CaMgGe3 [Pmn21]
functional: r²SCAN
density of states within about 0.2 eV of the Fermi energy: 0.127 states/eV per atom

fluorite-type PtAl2 [Fm-3m]
functional: MS1
density of states within about 0.2 eV of the Fermi energy: 0.385 states/eV per atom
Fermi velocity averaged over the Fermi surface: 10.18 10⁵ m/s

Y2ZnAl6 [C2/m]
functional: LDA
density of states within about 0.2 eV of the Fermi energy: 0.291 states/eV per atom

Ta3Cr [P4/mmm]
functional: PBEsol+SOC
density of states within about 0.2 eV of the Fermi energy: 1.328 states/eV per atom

Ni2ReTi3 [P4/mmm]
functional: LDA
density of states within about 0.2 eV of the Fermi energy: 1.056 states/eV per atom

Zn4TiZr [F-43m]
functional: r²SCAN+rVV10
density of states within about 0.2 eV of the Fermi energy: 0.383 states/eV per atom
spin polarisation in the vicinity of the Fermi level: 11.76 %
highest spin moment of any atom: 1.500 μ_B

Al4N3As [Pmm2]
functional: LDA
density of states within about 0.2 eV of the Fermi energy: 0.102 states/eV per atom

V3Ag [Pm-3n]
functional: WC
density of states within about 0.2 eV of the Fermi energy: 1.578 states/eV per atom
spin polarisation in the vicinity of the Fermi level: 15.91 %
highest spin moment of any atom: 0.241 μ_B